Calculated properties

When N_O–v_O in InGaZnO₄ [#10] (Ga and Zn ordered in rows, charge 0, spin 1/2, on the O site with 2 Ga and 2 Zn at a mean 1.99 Å and the O site with 2 Ga and 2 Zn at a mean 2.03 Å, about C1 symmetry, nucleus: In with 6 O at 2.16 to 2.24 Å, 4.85 Å from the atom with the most spin) is calculated with HSE06 hybrid DFT (remark: this charge is never the stable one; the isotropic part lacks core polarization), the principal ¹¹⁵In hyperfine value (smallest in size) is 40.6 MHz, the principal ¹¹⁵In hyperfine value (middle in size) is 40.8 MHz and the principal ¹¹⁵In hyperfine value (largest in size) is 42.3 MHz.
When Cr on In's site in bixbyite In2O3 [Ia-3] (charge 0, spin 3/2, on the In site with 6 O at a mean 2.18 Å, about S6 symmetry, nucleus: In with 6 O at 2.13 to 2.24 Å, 3.81 Å from the atom with the most spin, mean of 6 alike) is calculated with HSE06 hybrid DFT (remark: the isotropic part lacks core polarization), the principal ¹¹⁵In hyperfine value (smallest in size) is 9.95 MHz, the principal ¹¹⁵In hyperfine value (middle in size) is 10.1 MHz and the principal ¹¹⁵In hyperfine value (largest in size) is 11.5 MHz.
We ran HSE06 hybrid DFT on a v_In center in ZB InP (charge -2, spin 1/2, about C3v symmetry, nucleus: In with 4 P at 2.56 Å, 4.79 Å from the atom with the most spin, mean of 3 alike) (remark: the isotropic part lacks core polarization) and found that its principal ¹¹⁵In hyperfine value (smallest in size) is -12.7 MHz, its principal ¹¹⁵In hyperfine value (middle in size) is -12.9 MHz and its principal ¹¹⁵In hyperfine value (largest in size) is -13.9 MHz.